r²SCAN run on Ga3AlN2P2 (space group P1, #1), neutral gallium antisite on the phosphorus site (Ga_{P}) (site 2 of 4), 32-atom cell finished: mean outward NN displacement Δr around the defect = 0.053 Å, maximum host-atom displacement = 0.164 Å
r²SCAN run on CaRhCoP2 (space group I-4m2, #119), neutral phosphorus antisite on the rhodium site (P_{Rh}), 25-atom cell finished: mean outward NN displacement Δr around the defect = 0.092 Å, maximum host-atom displacement = 0.360 Å
r²SCAN run on FePt4PdP (space group P4/mmm, #123), neutral missing palladium atom (V_{Pd}), 28-atom cell (remark: not the ground state) finished: mean outward NN displacement Δr around the defect = -0.060 Å, maximum host-atom displacement = 0.067 Å
r²SCAN run on TiW (space group R3, #146), neutral missing titanium atom (V_{Ti}) (12-fold site), 32-atom cell finished: mean outward NN displacement Δr around the defect = -0.040 Å, maximum host-atom displacement = 0.306 Å